Compound & Space group & Method & Formation energy [eV per atom] \\
\hline
Hf3S3Se2Te & Cm & r2SCAN+D3(BJ) & -1.6 \\
ordered ZnSe0.5Te0.5 & P4/mmm & PBEsol & -0.2 \\